Simulation summary

Within DFT (r2SCAN), Y6Pt2In [Immm] is found to have a resistivity × MFP, worst axis of 42.9 ×10⁻¹⁶ Ω m². Within DFT (r2SCAN), hexagonal NiTe is found to have a resistivity × MFP, worst axis of 12.6 ×10⁻¹⁶ Ω m².